Calculated properties

trigonal WTaS2Se2 (space group P3m1), Ta_W⁰, 24-atom simulation cell / DFT-r2SCAN (remark: doubtful) / density of electronic states g(E) within roughly 0.4 eV on either side of the Fermi level 0.442 states/eV per atom
HfZr3N4 (space group Pm-3m), B substituting for N (next to 6 Zr), 1 in 16 / DFT-PBEsol / density of electronic states g(E) within roughly 0.4 eV on either side of the Fermi level 0.310 states/eV per atom
trigonal Zr3TiSSe7 (space group P3m1), Sb_Se (site 5 of 7), 1 in every 21 substituted / GFN1-xTB (tight binding) / density of electronic states g(E) within roughly 0.4 eV on either side of the Fermi level 0.699 states/eV per atom
monoclinic Al8NbTi2 (space group Cm) / DFT-PBE / density of electronic states g(E) within roughly 0.4 eV on either side of the Fermi level 0.455 states/eV per atom / alloy formation enthalpy from the C2/m parent compounds Nb3Al8 and Ti3Al8 -5.207 meV per atom
Mg6CuSb (space group Amm2), In substituting for Mg (next to 10 Mg and 2 Sb), 2.08% In / DFT-r2SCAN / density of electronic states g(E) within roughly 0.4 eV on either side of the Fermi level 0.328 states/eV per atom
monoclinic NbTa2TiC4 (space group P2/m) / rSCAN / density of electronic states g(E) within roughly 0.4 eV on either side of the Fermi level 0.294 states/eV per atom
rhombohedral Sb3Se8 (space group R-3) / DFT-PBE (remark: doubtful: it relaxed to a cell whose proportions differ from the given one's by over 8%) / density of electronic states g(E) within roughly 0.4 eV on either side of the Fermi level 0.314 states/eV per atom / Voigt–Reuss–Hill shear modulus 9.05 GPa / aggregate Young's modulus Y (VRH) 24.27 GPa / elastic tensor component C11 52.11 GPa / elastic tensor component C12 29.52 GPa / elastic tensor component C13 20.83 GPa
trigonal Al2B2P3N (space group P3m1) / DFT-r2SCAN / density of electronic states g(E) within roughly 0.4 eV on either side of the Fermi level 0.058 states/eV per atom
cubic Pd3Ag (space group Pm-3m) / DFT-PBEsol / density of electronic states g(E) within roughly 0.4 eV on either side of the Fermi level 0.959 states/eV per atom / unscreened plasma energy averaged over polarisation directions 6.620 eV / ρ × λ (directional average) 6.360 10⁻¹⁶ Ω m²
rhombohedral Pb3Ba (space group R-3m) / DFT-r2SCAN / density of electronic states g(E) within roughly 0.4 eV on either side of the Fermi level 0.468 states/eV per atom
rhombohedral Ga2NAs (space group R3m) / MS2 / density of electronic states g(E) within roughly 0.4 eV on either side of the Fermi level 0.177 states/eV per atom
orthorhombic Zn3Rb2GeAs4 (space group C222) / PBE+D3(BJ) / density of electronic states g(E) within roughly 0.4 eV on either side of the Fermi level 0.145 states/eV per atom
cubic ordered V3Ge0.5Si0.5 (space group Pm-3), Si_Ge⁰, 32-atom simulation cell / DFT-PBE (remark: doubtful) / density of electronic states g(E) within roughly 0.4 eV on either side of the Fermi level 1.144 states/eV per atom / spin polarization P close to the Fermi level -4.24 % / total spin magnetic moment of the cell 1.767 Bohr magnetons
TaWSi4 (space group Cmmm), V substituting for Ta, 1 in 6 / DFT-PBEsol / density of electronic states g(E) within roughly 0.4 eV on either side of the Fermi level 0.261 states/eV per atom
tetragonal AuPtFe6 (space group P4/mmm) / DFT-PBEsol / density of electronic states g(E) within roughly 0.4 eV on either side of the Fermi level 1.046 states/eV per atom / spin polarization P close to the Fermi level -46.04 % / largest local magnetic moment (spin contribution) 2.647 Bohr magnetons
orthorhombic MoWTi2Si4 (space group Pmm2) / vdW-DF-C09 / density of electronic states g(E) within roughly 0.4 eV on either side of the Fermi level 0.444 states/eV per atom
orthorhombic Ni5Pt3PdFe3 (space group Pmmm), Cu_Ni (site 1 of 3), x_Cu = 10% / DFT-PBEsol / density of electronic states g(E) within roughly 0.4 eV on either side of the Fermi level 0.959 states/eV per atom / spin polarization P close to the Fermi level -48.62 % / total spin magnetic moment of the cell 26.88 Bohr magnetons / largest local magnetic moment (spin contribution) 3.079 Bohr magnetons
B1 InN / r2SCAN+D4 / density of electronic states g(E) within roughly 0.4 eV on either side of the Fermi level 0.006 states/eV per atom
monoclinic MoSi3C4 (space group Cm) / DFT (LDA) / density of electronic states g(E) within roughly 0.4 eV on either side of the Fermi level 0.237 states/eV per atom
tetragonal CuAl (space group P4/mmm) / DFT-PBEsol / density of electronic states g(E) within roughly 0.4 eV on either side of the Fermi level 0.301 states/eV per atom / unscreened plasma energy averaged over polarisation directions 8.393 eV / ω_p (basal plane) 7.777 eV / free-carrier plasma energy in the c direction 9.506 eV / ρ × λ (directional average) 7.641 10⁻¹⁶ Ω m² / bulk resistivity × MFP, basal plane 8.843 10⁻¹⁶ Ω m²
ZrTi2N3 (space group C2/c) / SCAN / density of electronic states g(E) within roughly 0.4 eV on either side of the Fermi level 0.402 states/eV per atom
monoclinic Pt2S2SeTe (space group Pm) / vdW-DF-C09 / density of electronic states g(E) within roughly 0.4 eV on either side of the Fermi level 0.258 states/eV per atom
tetragonal Zr2CuSb3 (space group P-4m2), Si_Sb (5-fold site), x_Si = 16.7% / DFT-PBEsol / density of electronic states g(E) within roughly 0.4 eV on either side of the Fermi level 0.552 states/eV per atom
trigonal Co3Ti3Ge2Si (space group P3), Va_Ti⁰, 27-atom simulation cell / DFT-PBEsol / density of electronic states g(E) within roughly 0.4 eV on either side of the Fermi level 0.734 states/eV per atom
monoclinic NiPtIr2Si4 (space group Pm) / LAK / density of electronic states g(E) within roughly 0.4 eV on either side of the Fermi level 0.220 states/eV per atom
orthorhombic TiOBr (space group Pmmn), Te_Br, x_Te = 12.5% / LAK / density of electronic states g(E) within roughly 0.4 eV on either side of the Fermi level 0.531 states/eV per atom
TiTaMo2 (space group Fm-3m), Hf substituting for Ti, 1 in 8 / DFT (LDA) / density of electronic states g(E) within roughly 0.4 eV on either side of the Fermi level 1.071 states/eV per atom
IrPtNiAl3 (space group P4mm), neutral Al vacancy (next to 6 Al, 4 Ir and 4 Ni), 24-atom cell / DFT-PBE / density of electronic states g(E) within roughly 0.4 eV on either side of the Fermi level 0.391 states/eV per atom
Zr2InC (space group P63/mmc), Mg substituting for In, under -3% of biaxial strain in the (0001) plane (on the ordered crystal's own axes), 12.5% Mg / DFT-r2SCAN / density of electronic states g(E) within roughly 0.4 eV on either side of the Fermi level 0.393 states/eV per atom
trigonal Ge2InSbTe5 (space group P3m1), As_Te (site 3 of 5), 1 in every 20 substituted / DFT (LDA) / density of electronic states g(E) within roughly 0.4 eV on either side of the Fermi level 0.305 states/eV per atom
WMo3C4 (space group P63/mmc), Cl substituting for C (next to 6 Mo), 1 in 16 / DFT-PBE / density of electronic states g(E) within roughly 0.4 eV on either side of the Fermi level 0.314 states/eV per atom
orthorhombic IrRhO4 (space group Pmn21), N_O (next to 3 Rh), x_N = 6.25% / DFT-PBEsol / density of electronic states g(E) within roughly 0.4 eV on either side of the Fermi level 0.473 states/eV per atom